{"formula": "symmetric tilt boundary on the (112̄6) plane of hcp zirconium, rotation axis [11̄00]", "xc": "LAK + Landauer transport", "remark": "the same calculation in r2SCAN missed its lab check; a lower structure may exist; may depend on the cell's size", "specific resistance [fΩ m²]": 1.69, "mean electron reflection probability [%]": 48.1, "Landauer conductance per area [×10¹⁵ S/m²]": 0.2839}
{"formula": "the Σ3 (77-5)/(-1 -1 11)[1-10] asymmetric tilt grain boundary in fcc Ag", "xc": "PBEsol + Landauer transport", "remark": "the same calculation in r2SCAN missed its lab check; may depend on the cell's size", "specific resistance [fΩ m²]": 0.125, "mean electron reflection probability (incident from the (77-5) grain) [%]": 9.95, "mean electron reflection probability (incident from the (-1 -1 11) grain) [%]": 9.43, "Landauer conductance per area [×10¹⁵ S/m²]": 0.7770}
{"formula": "Σ75 (7-51)[11-2] symmetric tilt grain boundary in rock-salt TaC", "xc": "LAK + Landauer transport", "remark": "the same calculation in r2SCAN missed its lab check on pure metals' clean boundaries; a lower structure may exist", "specific resistance [fΩ m²]": 1.44, "mean electron reflection probability [%]": 61.0, "Landauer conductance per area [×10¹⁵ S/m²]": 0.4236}